{"formula": "diamond cubic Si", "sg": "Fd-3m", "case": "interstitial Nb, charge +2, spin 3/2, about Td symmetry, nucleus: Si with 4 Si at 2.35 to 2.36 Å, 4.54 Å from the atom with the most spin, mean of 12 alike", "xc": "r²SCAN on HSE06 geometries", "remark": "sensitive to the k-mesh; the isotropic part lacks core polarization", "²⁹Si isotropic hyperfine coupling constant [MHz]": -1.58, "anisotropic ²⁹Si hyperfine constant b (A∥ = a + 2b) [MHz]": 0.18}